DFT results

Calculations on an H atom (neighbours Ga at 1.64 Å (which has 4 O), In at 2.26 Å (5 O); nearest O at 2.53 and 2.75 Å) at an O vacancy holding one H (charge +1; as H on metal; the missing O was bonded to 2 In and 2 Ga; nearest metals Ga at 1.8 Å, In at 2.2 Å, Ga at 2.3 Å, In at 2.4 Å and Ga at 3.4 Å) in amorphous In-Ga mixed oxide with a molar In-to-Ga ratio of 2:1 with HSE06 on r²SCAN geometries (remark: such values missed their lab check, which had only other elements; a learned potential made the glass; the structure isn't a minimum in HSE06) yield a quadrupole coupling C_Q of ²H of 0.066 MHz and a field-gradient asymmetry η of 0.11.
Calculations on an H atom (neighbours Ga at 1.58 Å (which has 4 O); nearest O at 2.45 and 2.55 Å) at an O vacancy with one H 2.2 Å away (charge -1; as H on metal; the missing O was bonded to 3 Ga; the metals nearest to the vacant site are Ga at 1.5 Å, Ga at 1.6 Å, Ga at 2.2 Å, In at 3.2 Å and Ga at 3.4 Å) in amorphous In-Ga oxide (In:Ga = 1:5) with HSE06 on r²SCAN geometries (remark: such values missed their lab check, which had only other elements; a learned potential made the glass; metals trap two of the electrons, and in HSE06 such forms are almost never as stable as charge +1) yield a quadrupole coupling C_Q of ²H of 0.067 MHz and a field-gradient asymmetry η of 0.12.
With DFT (r2SCAN), we obtain for an H atom (neighbours Ga at 1.58 Å (which has 3 O), Zn at 2.10 Å (4 O); nearest O at 2.49 and 2.60 Å) at interstitial H (charge -1; as H on metal; nearest metals Ga at 1.6 Å, Zn at 2.1 Å, Zn at 2.8 Å, Ga at 2.9 Å and Zn at 3.5 Å) in amorphous Ga-Zn oxide (Ga:Zn = 2:1) (remark: such values missed their lab check, which had only other elements; a learned potential made the glass; usually not the lowest form at this charge; includes a lasting rearrangement of the glass) a quadrupole coupling C_Q of ²H of 0.069 MHz and a field-gradient asymmetry η of 0.15.
Calculations on an H atom (neighbours Zn at 1.60 Å (which has 3 O), Zn at 1.75 Å (4 O); nearest O at 2.58 and 2.63 Å) at an O vacancy holding one H (charge -1; as H on metal; the missing O was bonded to 1 Ga and 2 Zn; nearest metals Zn at 1.6 Å, Ga at 1.7 Å, Zn at 2.1 Å, Zn at 3.2 Å and Ga at 3.3 Å) in amorphous In-Ga-Zn-O (In:Ga:Zn = 1:1:2) with DFT (r2SCAN) (remark: such values missed their lab check, which had only other elements; a learned potential made the glass; it may ionize in a larger cell; metals trap two of the electrons, and in HSE06 such forms are almost never as stable as charge +1) yield a quadrupole coupling C_Q of ²H of 0.077 MHz and a field-gradient asymmetry η of 0.21.
Calculations on an H atom (neighbours Zn at 1.62 Å (which has 3 O), Zn at 1.87 Å (4 O), Zn at 2.05 Å (4 O); nearest O at 2.69 and 2.72 Å) at interstitial H (charge -1; as H on metal; nearest metals Zn at 1.6 Å, Zn at 1.9 Å, Zn at 2.1 Å, Zn at 3.0 Å and Zn at 3.1 Å) in amorphous In-Zn mixed oxide with a molar In-to-Zn ratio of 1:5 with DFT (r2SCAN) (remark: such values missed their lab check, which had only other elements; a learned potential made the glass; usually not the lowest form at this charge) yield a quadrupole coupling C_Q of ²H of 0.057 MHz and a field-gradient asymmetry η of 0.56.
Calculations on an H atom (neighbours Zn at 1.82 Å (which has 3 O), In at 1.96 Å (4 O), Zn at 2.00 Å (3 O); nearest O at 2.63 and 2.84 Å) at interstitial H (charge -1; as H on metal; nearest metals Zn at 1.8 Å, In at 2.0 Å, Zn at 2.0 Å, Ga at 3.1 Å and Zn at 3.6 Å) in amorphous In-Ga-Zn-O (In:Ga:Zn = 1:3:2) with DFT (r2SCAN) (remark: such values missed their lab check, which had only other elements; a learned potential made the glass; usually not the lowest form at this charge; includes a lasting rearrangement of the glass; the sign means little, as η is near 1) yield a quadrupole coupling C_Q of ²H of 0.036 MHz and a field-gradient asymmetry η of 0.92.
With DFT (r2SCAN), we obtain for an H atom (neighbours Zn at 1.73 Å (which has 3 O), Zn at 1.78 Å (4 O), Ga at 2.09 Å (4 O); nearest O at 2.53 and 2.53 Å) at an O vacancy holding one H (charge +1; as H on metal; the missing O was bonded to 1 Ga and 3 Zn; nearest metals Zn at 1.7 Å, Zn at 2.0 Å, Ga at 2.1 Å, Zn at 2.9 Å and Ga at 3.4 Å) in amorphous Ga-Zn mixed oxide with a molar Ga-to-Zn ratio of 1:1 (remark: such values missed their lab check, which had only other elements; a learned potential made the glass) a quadrupole coupling C_Q of ²H of 0.047 MHz and a field-gradient asymmetry η of 0.79.
Calculations on an H atom (of a hydroxyl; nearest O at 0.972 and 2.14 Å; its O has Zn at 1.95 Å (which has 4 O), In at 2.26 Å (5 O), In at 2.47 Å (7 O)) at interstitial H (charge -1; as a hydroxyl; nearest metals Zn at 2.6 Å, In at 2.8 Å, Ga at 2.8 Å, In at 2.8 Å and Zn at 2.9 Å) in amorphous In-Ga-Zn oxide (In:Ga:Zn = 3:1:2) with LAK on r²SCAN geometries (remark: such values missed their lab check, which had only other elements; a learned potential made the glass; it may ionize in a larger cell; metals trap two of the electrons, and in HSE06 such forms are almost never as stable as charge +1) yield a quadrupole coupling C_Q of ²H of 0.274 MHz and a field-gradient asymmetry η of 0.02.
Calculations on an H atom (neighbours Zn at 1.73 Å (which has 3 O), Ga at 1.77 Å (4 O); nearest O at 2.51 and 2.59 Å) at an O vacancy holding two H (charge 0; as two H on metals; the missing O was bonded to 1 In, 1 Ga and 1 Zn; nearest metals Zn at 2.1 Å, Ga at 2.2 Å, In at 2.6 Å, Ga at 2.8 Å and Zn at 3.1 Å) in amorphous In-Ga-Zn-O (In:Ga:Zn = 1:4:1) with DFT (r2SCAN) (remark: such values missed their lab check, which had only other elements; a learned potential made the glass) yield a quadrupole coupling C_Q of ²H of 0.068 MHz and a field-gradient asymmetry η of 0.07.
Calculations on an H atom (neighbours In at 1.78 Å (which has 4 O), In at 2.02 Å (5 O); nearest O at 2.70 and 2.85 Å) at an O vacancy holding one H (charge +1; as H on metal; the missing O was bonded to 3 In; nearest metals In at 2.0 Å, In at 2.3 Å, In at 3.4 Å, In at 3.6 Å and In at 3.8 Å) in amorphous In-Zn mixed oxide with a molar In-to-Zn ratio of 2:1 with DFT (r2SCAN) (remark: such values missed their lab check, which had only other elements; a learned potential made the glass) yield a quadrupole coupling C_Q of ²H of 0.057 MHz and a field-gradient asymmetry η of 0.34.
Calculations on an H atom (neighbours Ga at 1.65 Å (which has 4 O), Zn at 1.79 Å (4 O); nearest O at 2.35 and 2.36 Å) at an O vacancy with one H 3.3 Å away (charge -1; as H on metal; the missing O was bonded to 2 Ga and 1 Zn; the metals nearest to the vacant site are In at 1.5 Å, Ga at 1.8 Å, Zn at 2.1 Å, In at 3.2 Å and Ga at 3.3 Å) in amorphous In-Ga-Zn-O (In:Ga:Zn = 1:2:1) with LAK on r²SCAN geometries (remark: such values missed their lab check, which had only other elements; a learned potential made the glass; metals trap two of the electrons, and in HSE06 such forms are almost never as stable as charge +1) yield a quadrupole coupling C_Q of ²H of 0.069 MHz and a field-gradient asymmetry η of 0.18.
With LAK on r²SCAN geometries, we obtain for an H atom (neighbours Zn at 1.87 Å (which has 4 O), In at 1.88 Å (5 O), Zn at 2.08 Å (4 O), Zn at 2.17 Å (4 O); nearest O at 2.35 and 2.40 Å) at interstitial H (charge -1; as H on metal; nearest metals Zn at 1.9 Å, In at 1.9 Å, Zn at 2.1 Å, Zn at 2.2 Å and In at 3.4 Å) in amorphous In-Ga-Zn-O (In:Ga:Zn = 2:1:3) (remark: such values missed their lab check, which had only other elements; a learned potential made the glass; usually not the lowest form at this charge; includes a lasting rearrangement of the glass) a quadrupole coupling C_Q of ²H of -0.027 MHz and a field-gradient asymmetry η of 0.75.
With DFT (r2SCAN), we obtain for an H atom (of a hydroxyl; nearest O at 0.980 and 1.66 Å; its O has In at 2.09 Å (which has 6 O), In at 2.23 Å (5 O)) at interstitial H (charge -1; as a hydroxyl; nearest metals Ga at 2.4 Å, In at 2.5 Å, In at 2.6 Å, Ga at 2.6 Å and Ga at 2.8 Å) in amorphous In-Ga mixed oxide with a molar In-to-Ga ratio of 1:1 (remark: such values missed their lab check, which had only other elements; a learned potential made the glass; it may ionize in a larger cell; metals trap two of the electrons, and in HSE06 such forms are almost never as stable as charge +1; includes a lasting rearrangement of the glass) a quadrupole coupling C_Q of ²H of 0.233 MHz and a field-gradient asymmetry η of 0.04.
Calculations on an H atom (neighbours Zn at 1.78 Å (which has 3 O), Zn at 1.79 Å (3 O), Zn at 1.92 Å (3 O); nearest O at 2.92 and 2.93 Å) at an O vacancy holding two H (charge 0; as two H on metals; the missing O was bonded to 4 Zn; nearest metals Zn at 1.6 Å, Zn at 2.1 Å, Zn at 2.1 Å, Zn at 2.7 Å and Zn at 3.5 Å) in amorphous Ga-Zn mixed oxide with a molar Ga-to-Zn ratio of 1:5 with LAK on r²SCAN geometries (remark: such values missed their lab check, which had only other elements; a learned potential made the glass; includes a lasting rearrangement of the glass) yield a quadrupole coupling C_Q of ²H of -0.040 MHz and a field-gradient asymmetry η of 0.72.
Calculations on an H atom (neighbours Zn at 1.55 Å (which has 2 O), Zn at 1.88 Å (4 O); nearest O at 2.43 and 2.64 Å) at an O vacancy with one H 2.1 Å away (charge -1; as H on metal; the missing O was bonded to 1 Ga and 3 Zn; the metals nearest to the vacant site are Ga at 1.7 Å, Zn at 1.8 Å, Zn at 2.0 Å, Zn at 2.6 Å and Zn at 2.7 Å) in InGaZnO4 (amorphous, quench rate = 270 K/ps) with DFT (r2SCAN) (remark: such values missed their lab check, which had only other elements; a learned potential made the glass; it may ionize in a larger cell; metals trap two of the electrons, and in HSE06 such forms are almost never as stable as charge +1; includes a lasting rearrangement of the glass) yield a quadrupole coupling C_Q of ²H of 0.092 MHz and a field-gradient asymmetry η of 0.02.
Calculations on an H atom (neighbours Ga at 1.79 Å (which has 4 O), Zn at 1.99 Å (3 O), In at 2.07 Å (4 O); nearest O at 2.47 and 2.56 Å; H at 2.28 Å) at an O vacancy holding two H (charge +2; as one H on metal and a hydroxyl; the missing O was bonded to 1 In, 2 Ga and 1 Zn; nearest metals Ga at 1.7 Å, Zn at 2.0 Å, In at 2.2 Å, Ga at 2.9 Å and In at 3.8 Å) in amorphous In-Ga-Zn-O (In:Ga:Zn = 2:1:1) with DFT (r2SCAN) (remark: such values missed their lab check, which had only other elements; a learned potential made the glass) yield a quadrupole coupling C_Q of ²H of -0.027 MHz and a field-gradient asymmetry η of 0.29.
Calculations on an H atom (neighbours Ga at 1.64 Å (which has 4 O), Ga at 2.13 Å (4 O); nearest O at 2.48 and 2.55 Å) at an O vacancy holding one H (charge -1; as H on metal; the missing O was bonded to 3 Ga; nearest metals Ga at 2.0 Å, Ga at 2.0 Å, Ga at 2.6 Å, Ga at 2.7 Å and Ga at 3.0 Å) in am-Ga2O3 with DFT (r2SCAN) (remark: such values missed their lab check, which had only other elements; a learned potential made the glass; metals trap two of the electrons) yield a quadrupole coupling C_Q of ²H of 0.066 MHz and a field-gradient asymmetry η of 0.05.
Calculations on an H atom (of a hydroxyl; nearest O at 0.968 and 2.15 Å; its O has Ga at 1.90 Å (which has 3 O), Ga at 1.97 Å (5 O)) at interstitial H (charge -1; as a hydroxyl; nearest metals Ga at 2.4 Å, Ga at 2.5 Å, Zn at 2.8 Å, Ga at 2.9 Å and Ga at 3.0 Å) in amorphous Ga-Zn oxide (Ga:Zn = 5:1) with DFT (r2SCAN) (remark: such values missed their lab check, which had only other elements; a learned potential made the glass; metals trap two of the electrons; includes a lasting rearrangement of the glass) yield a quadrupole coupling C_Q of ²H of 0.287 MHz and a field-gradient asymmetry η of 0.05.
With DFT (r2SCAN), we obtain for an H atom (of a hydroxyl; nearest O at 0.984 and 1.66 Å; its O has Zn at 1.96 Å (which has 3 O), In at 2.12 Å (6 O)) at interstitial H (charge -1; as a hydroxyl; nearest metals Zn at 2.3 Å, Zn at 2.3 Å, Zn at 2.6 Å, Zn at 2.7 Å and In at 2.8 Å) in amorphous In-Ga-Zn oxide (In:Ga:Zn = 1:3:6) (remark: such values missed their lab check, which had only other elements; a learned potential made the glass; metals trap two of the electrons, and in HSE06 such forms are almost never as stable as charge +1) a quadrupole coupling C_Q of ²H of 0.224 MHz and a field-gradient asymmetry η of 0.06.
With LAK on r²SCAN geometries, we obtain for an H atom (of a hydroxyl; nearest O at 0.968 and 2.61 Å; its O has Zn at 1.99 Å (which has 4 O), In at 2.35 Å (6 O), Zn at 2.42 Å (5 O)) at interstitial H (charge -1; as a hydroxyl; nearest metals Zn at 2.4 Å, Zn at 2.7 Å, Zn at 2.7 Å, In at 2.8 Å and In at 2.9 Å) in amorphous In-Zn mixed oxide with a molar In-to-Zn ratio of 1:3 (remark: such values missed their lab check, which had only other elements; a learned potential made the glass; it may ionize in a larger cell; metals trap two of the electrons, and in HSE06 such forms are almost never as stable as charge +1; includes a lasting rearrangement of the glass) a quadrupole coupling C_Q of ²H of 0.301 MHz and a field-gradient asymmetry η of 0.03.
With LAK on r²SCAN geometries, we obtain for an H atom (neighbours Ga at 1.55 Å (which has 4 O); nearest O at 2.47 and 2.57 Å) at interstitial H (charge -1; as H on metal; nearest metals Ga at 1.6 Å, In at 2.8 Å, In at 3.1 Å, In at 3.3 Å and Ga at 3.3 Å) in amorphous In-Ga-Zn-O (In:Ga:Zn = 4:1:1) (remark: such values missed their lab check, which had only other elements; a learned potential made the glass; usually not the lowest form at this charge) a quadrupole coupling C_Q of ²H of 0.083 MHz and a field-gradient asymmetry η of 0.04.
With LAK on r²SCAN geometries, we obtain for an H atom (neighbours In at 1.73 Å (which has 3 O); nearest O at 2.56 and 3.03 Å) at an O vacancy holding one H (charge +1; as H on metal; the missing O was bonded to 4 In; nearest metals In at 2.0 Å, In at 2.5 Å, In at 2.6 Å, In at 3.4 Å and In at 4.2 Å) in amorphous In-Ga-Zn-O (In:Ga:Zn = 10:1:1) (remark: such values missed their lab check, which had only other elements; a learned potential made the glass) a quadrupole coupling C_Q of ²H of 0.064 MHz and a field-gradient asymmetry η of 0.02.
With LAK on r²SCAN geometries, we obtain for an H atom (neighbours Zn at 1.64 Å (which has 3 O), In at 1.93 Å (5 O), Zn at 2.19 Å (4 O); nearest O at 2.57 and 2.62 Å) at interstitial H (charge -1; as H on metal; nearest metals Zn at 1.6 Å, In at 1.9 Å, Zn at 2.2 Å, In at 3.2 Å and In at 3.2 Å) in amorphous In-Zn mixed oxide with a molar In-to-Zn ratio of 1:1 (remark: such values missed their lab check, which had only other elements; a learned potential made the glass; usually not the lowest form at this charge) a quadrupole coupling C_Q of ²H of 0.053 MHz and a field-gradient asymmetry η of 0.81.
Calculations on an H atom (of a hydroxyl; nearest O at 0.969 and 2.39 Å; its O has In at 2.10 Å (which has 5 O), In at 2.23 Å (6 O)) at interstitial H (charge -1; as a hydroxyl; nearest metals In at 2.5 Å, In at 2.6 Å, In at 2.6 Å, Ga at 2.7 Å and Zn at 3.0 Å) in amorphous In-Ga-Zn-O (In:Ga:Zn = 5:1:3) with HSE06 on r²SCAN geometries (remark: such values missed their lab check, which had only other elements; a learned potential made the glass; it may ionize in a larger cell; metals trap two of the electrons, and in HSE06 such forms are almost never as stable as charge +1) yield a quadrupole coupling C_Q of ²H of 0.293 MHz and a field-gradient asymmetry η of 0.01.